r2SCAN gives Ir3As2P4 (space group P21/c) a density of 9.78 g/cm³, an energy above competing phases of 40 meV/atom and a cohesive energy of 5.23 eV/atom.

PBE predicts that BaCrFeAs2 (space group I-4m2) has a calculated band gap of 0.00 eV.

HSE06 predicts that NaUN2 (space group R-3m) has a magnetic moment of 0.00 μB/atom.

optB86b-vdW gives Cs2SeBr6 (space group P-3m1) a density of 4.44 g/cm³.

r2SCAN gives NaGdCl4 (space group P-1) a formation energy of -2.44 eV/atom.

r2SCAN gives KV4O8 (space group I4/m) a density of 4.28 g/cm³, an energy above competing phases of 12 meV/atom, a cohesive energy of 5.87 eV/atom and a states at Fermi level of 0.36 per eV per atom.

r²SCAN+U gives ZnCoF6 (space group R-3) a volume of 11.2 Å³/atom.

r2SCAN predicts that YSbTe (space group P4/nmm) has a volume of 28.3 Å³/atom.

PBE gives LiMgCuGe (space group F-43m) a formation energy of -0.22 eV/atom.

r²SCAN+U gives BaZnO2 (space group I-42d) (no spin) a formation energy of -2.25 eV/atom.

HSEsol gives RbLiMg2Bi2 (space group P4/nmm) a calculated band gap of 1.11 eV.

HSE06 gives Rb2PbF6 (space group Fm-3m) a calculated least direct gap of 5.63 eV.

PBE gives LaPt3Be2 (space group P6/mmm) a volume of 15.8 Å³/atom.

r2SCAN gives LiCeCo (space group Pnma) a formation energy of 0.02 eV/atom.

r2SCAN predicts that KCuAu2S2 (space group P2/c) has a density of 6.10 g/cm³, an energy above competing phases of 3 meV/atom and a cohesive energy of 3.46 eV/atom.

the RPA on the volume (on PBEsol's orbitals) gives Li14Si3O13 (space group C2) a volume by the RPA of 9.09 Å³ per atom.

r²SCAN+U predicts that Ca2CoO4 (space group P2_1/c) has a largest atomic moment of 2.94 μB, a magnetisation of 0.00 T and a lead of parallel spins over the best other order of -13 meV per magnetic atom.

PBE predicts that V2SiS (space group P-6m2) has a density of 5.01 g/cm³, an energy above competing phases of 132 meV/atom, a cohesive energy of 5.23 eV/atom and a states at Fermi level of 0.73 per eV per atom.

r²SCAN+rVV10, Reuss's bound at 300 K gives KOH·2H2O (space group P4mm) a Reuss bulk modulus at 300 K by r2SCAN of 18 GPa.

r²SCAN+rVV10 gives Cs2MgVCl6 (space group P-3m1) a formation energy of -2.21 eV/atom.

PBE gives Ti4Fe2As3 (space group Amm2) a formation energy of -0.72 eV/atom.

r²SCAN+rVV10 gives Rb2MgSiS4 (space group Fddd) a density of 2.58 g/cm³, an energy above competing phases of 58 meV/atom and a cohesive energy of 3.93 eV/atom.

r²SCAN+rVV10 gives CrBr2 (space group C2/m) a magnetic moment of 0.00 μB/atom.

r²SCAN+U predicts that ZnCo3O4 (space group P6_3mc) has a volume of 11.9 Å³/atom.